| crystal | space group | system | method | workfunction [eV] |
|---|---|---|---|---|
| SrRhZn(100) surface | P4/nmm | 11.2 Å thick | r2SCAN+rVV10+SOC | 3.00 |